Calculated properties

tetragonal YNbO4 (I41/a)
functional: PBEsol
threshold energy for strong absorption (10 per micrometer): 4.269 eV
reflectivity at 589 nm: 16.90 %
index of refraction at 589 nm: 2.396
extinction coefficient κ (λ = 589 nm): 0.000
index of refraction at 193 nm: 2.603
extinction coefficient κ (λ = 193 nm): 1.011